Computed values

When K2Tl3InBr6 (space group C2, #5) (+1% biaxial strain in the (001) plane) is calculated with DFT (PBEsol), the E(ε) − E(0) is 0.360 meV/atom and the average in-plane stress (tensile positive) is 0.164 GPa.

When NbRhPtCu (space group I-4m2, #119) is calculated with rMS-RPBEl, the volume is 14.4 Å³/atom.

We ran AK13 on ZnCd4SeTe4 (space group Imm2, #44) and found that its electron band mass is 0.17 mₑ.

We ran DFT (r2SCAN) on MgAgZn2Se4 (space group I-42m, #121) (remark: doubtful: the average over energy may be far from the value at the Fermi level itself, and can even change the other way) and found that its electronic density of states near the Fermi level (within about 0.2 eV) is 0.588 states/eV per atom.